Calculated properties

neutral hydrolysis in water of the Ti–O bond in the Ti silicate cluster model Ti(OSiH3)2(OH)–OSiH3, 3 further explicit waters, in pure water, hydrolysis by r2SCAN-D4/SMD//B3LYP-D4 (remark: this method missed its lab check; the metal has fewer neighbors than in many solids, so may react far more easily than its film; the metal may hold too few waters; ωB97M-V's barriers on metals are below measured ones; forms with a further bridge, which can be much lower, were left out) -> free energy of activation ΔG_act (25 °C, max. rise from reactants or any prior minimum) 45.5 kJ mol⁻¹, base-10 logarithm of the per-bond Eyring rate (s⁻¹) in neat water at 25 °C 4.8
aqueous reaction of HF with WO2(OH)-NHWO2OH (a model cluster for the oxidised surface of tungsten nitride) that breaks the W–N bond, 3 further explicit waters, etchant at 1 mol/L, a path on which the metal first binds the new group by PBE0-D3(BJ)/SMD//B3LYP-D4 (remark: this method missed its lab check; the metal has fewer neighbors than in many solids, so may react far more easily than its film; the metal may hold too few waters; ωB97M-V's barriers on metals are below measured ones; forms with a further bridge, which can be much lower, were left out) -> free energy of activation ΔG_act (25 °C, max. rise from reactants or any prior minimum) 14.9 kJ mol⁻¹, log10 of the reaction rate per bond in 1/s from the Eyring equation at 25 °C with 1 M etchant 10.2
aqueous-phase Si-N cleavage by HF + HCl in Si(NHSiH3)F2-NHSiH3 (SiN cluster model), 3 further explicit waters, etchant at 1 mol/L, its parts already together, an alternative to the lowest path found, associative path by ωB97M-V/C-PCM//B3LYP-D4 (remark: this method missed its lab check; ωB97M-V's Si-N barriers are far below those from measured etch rates) -> free energy of activation ΔG_act (25 °C, max. rise from reactants or any prior minimum) 60.2 kJ mol⁻¹
the aqueous cleavage of the Si-Cl bond of Si(SiH3)3-Cl (a cluster model of silicon after a halogen's etch) by HF, 3 further explicit waters, etchant at 1 mol/L, associative path by DLPNO-CCSD(T)/CBS//B3LYP-D4 plus ωB97M-V/SMD solvation (remark: this method missed its lab check; a lower path may exist) -> free energy of activation ΔG_act (25 °C, max. rise from reactants or any prior minimum) 39.0 kJ mol⁻¹, log10 of the reaction rate per bond in 1/s from the Eyring equation at 25 °C with 1 M etchant 6.0
Si–N bond cleavage in Si(CH3)3-NHSiH3 (a cluster model of SiCN) by aqueous F⁻ in the presence of NH4⁺, 3 further explicit waters, etchant at 1 mol/L, its parts already together, associative path by LC-ωPBE-D3(BJ)/SMD//B3LYP-D4 (remark: this method missed its lab check; ωB97M-V's Si-N barriers are far below those from measured etch rates) -> free energy of activation ΔG_act (25 °C, max. rise from reactants or any prior minimum) 72.5 kJ mol⁻¹, log10 of the pseudo-first-order Eyring rate constant per bond in s⁻¹ at 25 °C and 1 mol/L preassociated etchant 0.1
aqueous-phase scission of the silicon–oxygen bond in SiF3-OSiH3 (a molecular model for SiO2) by the OH⁻ ion, 4 further explicit waters, etchant at 1 mol/L, associative path by ωB97M-V/C-PCM//B3LYP-D4 (remark: this method missed its lab check) -> free energy of activation ΔG_act (25 °C, max. rise from reactants or any prior minimum) 66.4 kJ mol⁻¹, log10 of the reaction rate per bond in 1/s from the Eyring equation at 25 °C with 1 M etchant 1.2
the aqueous cleavage of the Si-C bond of Si(OSiH3)(OH)2-CH3 (a cluster model of a low-k organosilicate) by NH2O⁻, 3 further explicit waters, etchant at 1 mol/L, associative path by ωB97M-V/C-PCM//B3LYP-D4 (remark: this method missed its lab check; B3LYP-D4 and ωB97M-V disagree, so the saddle may be misplaced) -> free energy of activation ΔG_act (25 °C, max. rise from reactants or any prior minimum) 148.5 kJ mol⁻¹, log10 of the reaction rate per bond in 1/s from the Eyring equation at 25 °C with 1 M etchant -13.2
cleavage of the Si–C bond in Si(OH)3-CH3, a molecular model of low-k organosilicate glass, by the F⁻ ion in water, 1 further explicit water, etchant at 1 mol/L, associative path by ωB97M-V/SMD//B3LYP-D4 (remark: this method missed its lab check; B3LYP-D4 and ωB97M-V disagree, so the saddle may be misplaced; with so few waters the barrier may be far off) -> free energy of activation ΔG_act (25 °C, max. rise from reactants or any prior minimum) 134.8 kJ mol⁻¹, log10 of the reaction rate per bond in 1/s from the Eyring equation at 25 °C with 1 M etchant -10.8, log10 k_Eyring (second order, per bond, k in L mol⁻¹ s⁻¹, dilute limit, 25 °C) -9.0
reaction of the silicon oxynitride model cluster Si(NH2)2(OH)-OSiH3 with H3PO4 and H3O⁺ in water to break the Si–O bond, 3 further explicit waters, etchant at 1 mol/L, its parts already together, associative path by ωB97M-V/C-PCM//B3LYP-D4 (remark: this method missed its lab check; probably overstates the barrier, as another protonated group would leave first) -> free energy of activation ΔG_act (25 °C, max. rise from reactants or any prior minimum) 52.8 kJ mol⁻¹, log10 of the pseudo-first-order Eyring rate constant per bond in s⁻¹ at 25 °C and 1 mol/L preassociated etchant 3.6
the aqueous cleavage of the Ti-N bond of Ti(OOH)(OH)2-NHTi(OH)3 (a cluster model of titanium nitride in peroxide) by HCl, 3 further explicit waters, etchant at 1 mol/L, its parts already together, an alternative to the lowest path found, a path on which the metal first binds the new group by r2SCAN-D4/SMD//B3LYP-D4 (remark: this method missed its lab check; rough, as a constrained structure stands in for a saddle; the metal has fewer neighbors than in many solids, so may react far more easily than its film; the metal may hold too few waters; ωB97M-V's barriers on metals are below measured ones; forms with a further bridge, which can be much lower, were left out) -> free energy of activation ΔG_act (25 °C, max. rise from reactants or any prior minimum) 74.4 kJ mol⁻¹
aqueous-phase scission of the germanium–silicon bond in Ge(OH)F2-SiH3 (a molecular model for SiGe) by the HF2⁻ ion, 3 further explicit waters, etchant at 1 mol/L, associative path by LC-ωPBE-D3(BJ)/SMD//B3LYP-D4 (remark: this method missed its lab check; ωB97M-V's barriers for Ge and SiGe are far above those from measured etch rates) -> maximum Gibbs energy rise from the reactants or any on- or off-path minimum to a later transition state at 25 °C 160.9 kJ mol⁻¹, log10 of the reaction rate per bond in 1/s from the Eyring equation at 25 °C with 1 M etchant -15.4
the aqueous cleavage of the Si-O bond of Si(OSiH3)(OH)2-OSiH3 (a cluster model of SiO2) by H3PO4, no further explicit waters, etchant at 1 mol/L, associative path by LC-ωPBE-D3(BJ)/SMD//B3LYP-D4 (remark: this method missed its lab check) -> free energy of activation ΔG_act (25 °C, max. rise from reactants or any prior minimum) 74.2 kJ mol⁻¹, log10 of the reaction rate per bond in 1/s from the Eyring equation at 25 °C with 1 M etchant -0.2